DFT results

Q: What does WC give for ordered W<sub>0.5</sub>Mo<sub>0.5</sub> (Cmm2) (+3% equibiaxial strain in (001))?
A: The density of states within about 0.2 eV of the Fermi level is 0.571 states/eV per atom, the energy relative to the unstrained cell is 39.77 meV/atom and the mean in-plane stress, positive in tension is 12.91 GPa.

Q: What does HSE06 give for Ti3Co2Au3 (P-62m) (+3.38% shear strain between [11-20] and [0001])?
A: The density of states within about 0.2 eV of the Fermi level is 0.450 states/eV per atom.